First-principles data

ωB97X-D3(BJ) run on abstraction WCl5(g) + SiH3(g) → WCl4(g) + SiH3Cl(g) finished: Hirshfeld partial charge on the W atom of the first product = 0.48 e, Si–Cl internuclear separation for the new bond in the second-listed product = 2.05 Å, BO_Mayer(Si–Cl) of the new bond in product 2 = 1.13, q_Hirshfeld(Si) in product 2 = 0.34 e
r2SCAN+rVV10 run on antipolar orthorhombic (Pbca) HfO2 doped with 50 cat.% Zr, stress-free, one quasi-random Hf16Zr16O64 cell finished: effective coordination of Zr atoms = 6.8, average bond length l_av of Zr = 2.148 Å, effective coordination of Hf atoms = 6.9, average bond length l_av of Hf = 2.136 Å, effective coordination of O atoms = 3.5, average bond length l_av of O = 2.140 Å
ωB97X-D3(BJ) run on gaseous AlMe2(NEt2)⁺, doublet, cation of: (diethylamido)dimethylaluminium finished: vibrational zero-point energy = 5.705 eV
ωB97M-V/C-PCM//B3LYP-D4 run on aqueous cleavage of the Ge-Ge bond of Ge(GeH3)(OH)2-GeH3 (a cluster model of germanium) by two HF, 3 further explicit waters, etchant at 1 mol/L, its parts already together, associative path (remark: this method missed its lab check) finished: complexation free energy at 25 °C (reactant complex minus separated reactants) = 29.0 kJ/mol, G(adduct intermediate) − G(separated reactants) at 25 °C = 54.8 kJ/mol, free energy of the second transition state (Ge–Ge bond breaking, 3 hydrogen transfers) with respect to the isolated reactants at 25 °C = 152.5 kJ/mol, G(product complex) − G(separated reactants) at 25 °C = 4.4 kJ/mol
r2SCAN run on amorphous gallium-zinc oxide (1:2 Ga:Zn), Zn atom (bonded to 4 O; 2.79 Å from the defect) at interstitial H (charge -1; as H on metal; nearest metals Zn at 1.6 Å, Zn at 1.6 Å, Zn at 2.6 Å, Zn at 2.8 Å and Zn at 3.5 Å) (remark: such values missed their lab check; a learned potential made the glass; usually not the lowest form at this charge; includes a lasting rearrangement of the glass) finished: C_Q(⁶⁷Zn) = 28.2 MHz, EFG asymmetry parameter η = 0.31
r2SCAN run on amorphous multicomponent oxide with In, Ga and Zn cations in a mole ratio of 3:2:1, O atom (bonded to 2 Ga and 1 Zn; 2.69 Å from the defect) at an O vacancy holding one H (charge -1; as H on metal; the missing O was bonded to 2 In, 1 Ga and 1 Zn; nearest metals Ga at 2.1 Å, In at 2.1 Å, Zn at 2.4 Å, In at 2.5 Å and In at 3.6 Å) (remark: such values missed their lab check; a learned potential made the glass; metals trap two of the electrons, and in HSE06 such forms are almost never as stable as charge +1; includes a lasting rearrangement of the glass) finished: oxygen-17 quadrupolar coupling C_Q = 3.22 MHz, EFG asymmetry parameter η = 0.42
r2SCAN ΔSCF run on InGaZnO4 in the amorphous phase, O atom (neighbours Ga at 1.86 Å (which has 5 O), Ga at 2.01 Å (5 O), In at 2.11 Å (5 O); H at 2.21 Å; 2.21 Å from the defect) at an O vacancy holding one H (charge -1; as H on metal; the missing O was bonded to 1 In, 1 Ga and 1 Zn; nearest metals In at 1.5 Å, Ga at 1.6 Å, Ga at 2.6 Å, Ga at 3.5 Å and Ga at 3.6 Å) (remark: not checked against measurements; a learned potential made the glass; the structure isn't a minimum in HSE06; metals trap two of the electrons, and in HSE06 such forms are almost never as stable as charge +1; without the cell's charged background, about 0.2 eV higher per unit of positive charge) finished: core-electron binding energy shift ΔCEBE of O 1s from the O mean in the defect-free film = -0.91 eV
r2SCAN run on amorphous indium-zinc oxide (2:1 In:Zn), O atom (bonded to 2 In and 1 Zn; 3.22 Å from the defect) at an O vacancy holding one H (charge -1; as H on metal; the missing O was bonded to 3 In and 1 Zn; nearest metals In at 1.8 Å, In at 2.0 Å, Zn at 2.1 Å, In at 3.2 Å and In at 3.4 Å) (remark: such values missed their lab check; a learned potential made the glass; it may ionize in a larger cell; metals trap two of the electrons, and in HSE06 such forms are almost never as stable as charge +1; includes a lasting rearrangement of the glass) finished: oxygen-17 quadrupolar coupling C_Q = 4.79 MHz, EFG asymmetry parameter η = 0.74
ωB97X-D3(BJ) run on gaseous MgClI⁺, doublet, cation of: chloroiodomagnesium finished: mode 1 harmonic frequency (4 modes sorted low to high) = 45 1/cm, mode 2 harmonic frequency (4 modes sorted low to high) = 52 1/cm, mode 3 harmonic frequency (4 modes sorted low to high) = 175 1/cm, mode 4 harmonic frequency (4 modes sorted low to high) = 584 1/cm
r2SCAN+rVV10 run on non-crystalline SiOCN with 11 atom % H (represented by Si40O40N18C10H14), reaction Si-N + HCl → Si-Cl + H-N of one molecule with one Si-N bond, at one 1.72 Å bond picked for a low transition state, with the attacked Si bonded to 1 O and 3 N, and the leaving N to 1 H and 2 Si at angles of 116° and 116° to the bond, with the molecule beside it, before it reacts (remark: the glass is a bond-switching model) finished: attacked-Si Bader charge = 3.14 e, Bader charge of the leaving nitrogen = -1.98 e, QTAIM charge of the molecule's Cl atom = -0.40 e, Bader charge q(H) of the transferred atom = 0.38 e
r2SCAN-D4//ωB97X-D3(BJ) run on reaction TeO2(OH)2(g) + e⁻ → TeO2(OH)⁺(g, rearranged) + OH(g) + 2e⁻ (remark: not checked against measurements) finished: 0 K thermochemical threshold energy = 11.98 eV
r2SCAN ΔSCF on r2SCAN+rVV10 geometries run on bare anatase-phase TiO2 (101) substrate, surface Ti atom (bonded to 5 O, and to O of the adsorbate; 0.5 Å below the adsorbate-free surface's top heavy atom) beside the adsorbed product of the step MoO2Cl* → MoO2* + Cl* (earlier: MoO2Cl2 dissociates at its bond to Cl), coverage 0.86 per nm² (remark: its lab check passed, but had no case like this; its calibration, in a metal, may not carry over; the product may have lower forms; less sure for a transition metal in a compound) finished: Ti 2p3/2 core-electron binding energy (CEBE) from the adsorbate-free substrate's vacuum level on a scale anchored to one measured line = 463.33 eV